DFT results

Compound, Symmetry, System, Method, Remark, Result
"NH2/NH-terminated amorphous Si3N4 (4.3 NH2/nm², 4.3 NH/nm²)", -, "reaction Co(CO)3(NO) → Co(CO)2(NO)* + CO, cell footprint 1.16 nm², gas pressure set to 10 Pa", transition-state theory on r2SCAN+rVV10, this method missed its lab check on sticking probabilities; its edge-sharing tetrahedra may be unusually reactive; one patch of a glass that a learned potential made; the adsorbed and transition states count from slightly different forms of the surface; the slab has a lower form, "log10 of the net rate per site in s⁻¹, ignoring competing reactions (150 °C) -7.5; log10 of the net rate per site in s⁻¹, ignoring competing reactions (250 °C) -6.1; log10 of the net rate per site in s⁻¹, ignoring competing reactions (350 °C) -5.1; log10 of the net rate per site in s⁻¹, ignoring competing reactions (450 °C) -4.4"
the reaction Mo((CH3)3CN)(N(CH3)2)2* → Mo((CH3)3CN)(N(CH3)2)* + N(CH3)2* on Mo(321), -, -, rev-vdW-DF2, this method missed its lab check, activation barrier from the adsorbed reactant 0.27 eV
freestanding (001)-oriented brookite (Pbca) TiO2 film 6 cation layers thick, -, "indices based on a 9.2 × 5.4 × 5.1 Å unit cell, F substituted for 2 O per 50 Å² on each face, 2 F per O removed", r2SCAN+rVV10, not checked against measurements, mean bond length of F bound to 1 cation (at the face with the higher vacuum level) 1.76 Å; mean Bader charge of F bound to 1 cation (at the face with the higher vacuum level) -0.60 e; mean bond length of F bound to 2 cations (at the face with the higher vacuum level) 2.00 Å; mean Bader charge of F bound to 2 cations (at the face with the higher vacuum level) -0.74 e; mean bond length of O bound to 2 cations (at the face with the higher vacuum level) 1.81 Å; mean Bader charge of O bound to 2 cations (at the face with the higher vacuum level) -1.05 e
O vacancy holding one H in amorphous In-Zn oxide (In:Zn = 1:5), -, average over sites, HISS + transition-state theory with r2SCAN prefactors, a learned potential made the glass; not checked against measurements, "log10 of the lowest-barrier hop's rate per second (charge +1, H moves among the metals, at 100 °C) -4.1; log10 of the lowest-barrier hop's rate per second (charge +1, H moves among the metals, at 250 °C) 0.9; log10 of the lowest-barrier hop's rate per second (charge +1, H moves among the metals, at 400 °C) 3.6"
gaseous Co(CO)(NO), -, name: carbonyl(nitrosyl)cobalt, ωB97M-V//ωB97X-D3(BJ), "spin-contaminated; not a one-electron transition, so may not be a spectrum's first strong band", vertical ionization energy 7.53 eV
CHNC* → CH* + CN* on Ni-terminated δ-Ni2Si(100) (b < a < c), -, -, RPBE//rev-vdW-DF2, not checked against measurements, reaction energy (each species adsorbed separately) -0.42 eV
"Sb–I pair (neutral atoms, isolated)", -, "unrestricted formalism, lowest electronic state obtained", scalar-relativistic r2SCAN, -, expectation value of S² (2.4 Å apart) 2.01
atomic I adlayer on Si-terminated Mo3Si(110), -, slab cell with a surface area of 1.35 nm², rev-vdW-DF2, -, work function (0.7 per nm²) 4.83 eV; mean Bader charge per adsorbate (0.7 per nm²) -0.37 e; work function (1.5 per nm²) 4.89 eV; mean Bader charge per adsorbate (1.5 per nm²) -0.36 e; work function (4.4 per nm²) 4.90 eV; mean Bader charge per adsorbate (4.4 per nm²) -0.34 e
amorphous In2O3, -, "In atom (bonded to 6 O; 3.78 Å from the defect) at an O vacancy holding two H (charge +2; as one H on metal and a hydroxyl; the missing O was bonded to 4 In; nearest metals In at 2.0 Å, In at 2.1 Å, In at 2.7 Å, In at 2.8 Å and In at 3.8 Å)", LAK on r2SCAN geometries, "such values missed their lab check, which had only other elements; a learned potential made the glass", quadrupole coupling C_Q of ¹¹⁵In 154 MHz
O interstitial in amorphous In-Ga-Zn-O (In:Ga:Zn = 3:1:1), -, "at a site where it rests at charge 0 as a peroxide ion, with O bonded to Ga at 1.95 Å, Zn at 2.14 Å, In at 2.30 Å, and O bonded to Zn at 2.09 Å, In at 2.26 Å, In at 2.43 Å", HSE06 (relaxed in HSE06), "a learned potential made the glass; not checked against measurements, and a related check on crystals missed; one site in one model; includes a lasting rearrangement of the glass", transition level below conduction band (0/-1) 0.41 eV; transition level below conduction band (-1/-2) 1.25 eV; transition level above valence band (0/-2) 1.50 eV; transition level above valence band (0/-1) 1.92 eV; transition level above valence band (-1/-2) 1.08 eV
L12 Al3Sc, Pm-3m, Y on Al's site, DFT (PBEsol), not checked against measurements, relaxation volume 19.1 Å³; slope of the formation energy with tensile biaxial strain in the (001) plane (minimum over orientations) -176 meV/%; slope of the formation energy with tensile biaxial strain in the (001) plane (maximum over orientations) -169 meV/%; slope of the formation energy with tensile strain under uniaxial stress along [100] (minimum over orientations) -72 meV/%; slope of the formation energy with tensile strain under uniaxial stress along [100] (maximum over orientations) -67 meV/%
"loss of one H atom from adsorbed C2H5 to the Al/Ir-terminated IrAl(110) surface, leaving C2H4* and H*", -, -, harmonic transition-state theory on rev-vdW-DF2, this method missed its lab check on barriers, "log10 of the forward rate constant in s⁻¹ (200 °C) 7.5; log10 of the forward rate constant in s⁻¹ (300 °C) 8.3; log10 of the forward rate constant in s⁻¹ (400 °C) 8.9; log10 of the backward rate constant in s⁻¹ (300 °C, per site at unit coverages) 2.0"
gaseous HfCpBr, -, name: bromo(cyclopentadienyl)hafnium, PBE0-D3(BJ)//ωB97X-D3(BJ), a ground state's spin is unsure, electronic energy of the triplet relative to the singlet 0.02 eV
gaseous RuH(PF3)4, -, name: hydridotetrakis(trifluorophosphine)ruthenium, ωB97M-V//ωB97X-D3(BJ), -, Ru 4d share of the orbital emptied by vertical ionization 39 %; P 3p share of the orbital emptied by vertical ionization 24 %; P 3s share of the orbital emptied by vertical ionization 14 %; F 2p share of the orbital emptied by vertical ionization 9 %; share of the orbital emptied by vertical ionization that lies outside the free atoms' occupied shells 9 %; root-mean-square radius of the orbital emptied by vertical ionization 1.8 Å
clean Co(0001), -, "Cl atom (bonded to 3 Co of the surface; one of 2 alike) of reacted SiCl4 (split into Cl2Si (on Co) and 2 × Cl (on Co)), surface coverage 1.19 nm⁻²", r2SCAN ΔSCF on r2SCAN+rVV10 geometries, not checked against measurements; other products may be lower, "core-level Cl 2p3/2 binding-energy shift (relative to Cl bonded to Si in gaseous SiCl4, after adding the adsorbate-free surface's work function) -3.07 eV; initial-state part of the Cl 2p3/2 shift (relative to Cl bonded to Si in gaseous SiCl4, after adding the adsorbate-free surface's work function) 0.21 eV; final-state (screening) part of the Cl 2p3/2 shift (relative to Cl bonded to Si in gaseous SiCl4, after adding the adsorbate-free surface's work function) -3.28 eV"
gas-phase EI fragmentation pathway IrH(PF3) + e⁻ → [IrH]⁺ + PF3 + 2e⁻, -, -, ωB97M-V//ωB97X-D3(BJ), "not checked against measurements; includes a large, rough spin-orbit shift", thermochemical threshold energy at 0 K 10.84 eV
"C2H4 adsorbed on Si(100)-(2×1), with one OH and one H on each dimer, and every OH on the same side of the row", -, "coverage 0.85 per nm², reacted: 2 of its C on 1 Si, inserted into a surface bond, and in the surface 1 Si-Si bond opened", r2SCAN+rVV10, not checked against measurements; other products may be lower, reactive adsorption energy from the gas (negative if exothermic) -1.37 eV
polar Pca2₁ phase of Hf0.5Zr0.5O2 with 12.5 cat.% Sn, -, "zero stress, single Hf14Zr14Sn4O64 SQS, single domain, axis 1 ∥ long axis, axis 3 ∥ P (fluorite reference)", DFT (PBEsol), not checked against measurements, elastic constant C44 84 GPa; elastic constant C55 76 GPa; elastic constant C66 119 GPa
a-InZnO (In:Zn = 2:1), -, "In atom (bonded to 6 O at 2.07 to 2.38 Å), non-defective cell, melt-quench realization 2", r2SCAN with semicore states, "such values missed their lab check, which had only other elements; a learned potential made the glass", quadrupole coupling C_Q of ¹¹⁵In 156 MHz
"a-InGaZnO4 (low density, 5.53 g/cc)", -, "O atom (neighbours Ga at 1.85 Å (which has 4 O), Zn at 1.93 Å (4 O), In at 2.11 Å (5 O), Zn at 2.41 Å (5 O)), quenched structure 2, no defects, broadening of 1 eV, energy axis shifted so the ZnO peak matches experiment", r2SCAN with half a core hole, such values missed their lab check; a learned potential made the glass, onset of the O K-edge absorption (where the cross-section reaches 0.25 Mb) 531.93 eV; centroid of the O K-edge absorption (over 528 to 548 eV) 539.03 eV; peak energy of the O K-edge absorption (1st of 2 peaks) 537.8 eV; peak energy of the O K-edge absorption (2nd of 2 peaks) 540.0 eV
ScAl7N8, Cm, "Hf on Al's site, an ordered alloy, on the 2a site with 4 N neighbours at a mean 1.91 Å", DD-RSH-CAM, "spin-orbit coupling matters here, and is left out; less sure for a partly filled d or f shell; a lower state may be missing; this method missed its lab check", transition level above valence band (+1/0) 5.29 eV; transition level below conduction band (+1/0) 0.72 eV; transition level above valence band (0/-1) 5.54 eV; transition level below conduction band (0/-1) 0.47 eV
clean Ru(0001), -, "F atom (bonded to S, and to Ru of the surface; one of 2 alike) of intact adsorbed SF4, surface coverage 0.99 nm⁻²", r2SCAN on r2SCAN+rVV10 geometries, "at best metastable, as a reacted form is lower", "Bader charge of F (ground state) -0.60 e; Bader charge of F (with the core hole, counting its charge) -0.02 e; adsorbate's gain of Bader electrons with the core hole (which overstates the charge transfer) 0.61"
oxygen vacancy in amorphous indium–zinc oxide (In:Zn atomic ratio 5:1), -, "174-atom supercell, sample 7", hybrid DFT (HSE06), a learned potential made the glass; not checked against measurements; the highest saddle's energy is only estimated; corrected for the glass's own relaxation, long-range migration barrier from the deepest site (charge +2) 0.84 eV
reaction HiPr-amd* → iPr-amd* + H* on Al/Ni-terminated NiAl(110), -, "HiPr-amd: N,N'-diisopropylacetamidine, iPr-amd: N,N'-diisopropylacetamidinate", harmonic transition-state theory on RPBE//rev-vdW-DF2, -, "log10 of the forward rate constant in s⁻¹ (200 °C) 2.7; log10 of the forward rate constant in s⁻¹ (300 °C) 4.4; log10 of the forward rate constant in s⁻¹ (400 °C) 5.6; log10 of the backward rate constant in s⁻¹ (300 °C, per site at unit coverages) 6.2; log10 of the reaction probability per collision from the gas (300 °C) -14.6"
4H-silicon carbide, -, "C_{i}–C_{i} complex, 4H polytype, charge +2, on the C site with 4 Si at 1.88 to 1.90 Å and the C site with 4 Si at 1.89 Å, atom: Si with 5 C at 1.79 to 1.98 Å and 2 Si at 2.63 Å, 1.8 Å from the defect", r2SCAN ΔSCF, "such values missed their lab check; the frozen core may make Si's shifts 10 to 20% too large; less sure, as charge may have moved towards the hole", core-level Si 2p binding-energy shift (relative to the same site in the perfect crystal) 1.29 eV; core-level Si 2p binding-energy shift (relative to the mean over Si's sites in the perfect crystal) 1.30 eV; final-state (screening) part of the Si 2p shift (relative to the same site in the perfect crystal) -0.14 eV
an isolated pair of neutral Rh and Pd atoms, -, "lowest electronic state found, head-on collision, by centre-of-mass energy", scalar-relativistic MP2, not checked against measurements, distance of closest approach (at 30 eV) 1.396 Å; distance of closest approach (at 100 eV) 1.148 Å; distance of closest approach (at 300 eV) 0.919 Å; distance of closest approach (at 1000 eV) 0.696 Å
decomposition of adsorbed SiH4 to adsorbed SiH3 and adsorbed H on silicon-terminated C54 TiSi2(111) with 7.3 preadsorbed chlorine atoms per square nanometer, -, slab cell with a surface area of 1.36 nm², optB88-vdW//rev-vdW-DF2, "the same calculation in rev-vdW-DF2 missed its lab check on clean surfaces' barriers; the surface itself rearranges; the layer rearranges into a lower form than its reference; the layer has a lower arrangement that the search missed; counts from the reactant's rearranged layer; the top may be too high, as its layer is in a higher form than the reactant's; may include a further rebuilding of the surface", activation barrier from the adsorbed reactant 0.72 eV
"magnesium-doped zinc blende ZnO, 4.17 at.% on the cation sublattice", -, "fully relaxed Zn46Mg2O48 supercell, one special quasi-random structure", r2SCAN+rVV10, -, volume per cation site 23.39 Å³
"Ru–Pt pair (neutral atoms, isolated)", -, "lowest electronic state found, interaction energy divided by the bare nuclear Coulomb repulsion", scalar-relativistic r2SCAN, not checked against measurements, screening function (0.4 Å apart) 0.0629; screening function (0.45 Å apart) 0.0491; screening function (0.5 Å apart) 0.0387; screening function (0.6 Å apart) 0.0253; screening function (0.7 Å apart) 0.0170; screening function (0.8 Å apart) 0.0113
GaAs (gallium arsenide), F-43m, "ISF lying in the (111) plane, stretched by 3% perpendicular to the plane, with the work term for that constant stress included, periodic images 47 Å apart", HSE06 on r2SCAN geometries, not checked against measurements; a shift away from the gap comes only from the repetition, computed band gap narrowing 0.012 eV; valence band edge relative to the perfect crystal's 0.020 eV; conduction band edge relative to the perfect crystal's 0.007 eV
EtCpH adsorbed on Si-terminated CoSi2(111), -, EtCpH: 1-ethylcyclopentadiene, r2SCAN+rVV10//rev-vdW-DF2, the same calculation in rev-vdW-DF2 missed its lab check on binding energies, harmonic free energy of adsorption at 10 Pa (200 °C) 0.03 eV; harmonic free energy of adsorption at 10 Pa (300 °C) 0.34 eV; harmonic free energy of adsorption at 10 Pa (400 °C) 0.65 eV
single Rh adatom at a B-type step on Rh(111) with Co in every other edge site, -, -, RPBE, the same calculation in r2SCAN+rVV10 missed its lab check on metal adatoms; the added element's arrangement is assumed, "adsorption energy at the step's foot, from the free atom (negative if bound) -4.446 eV"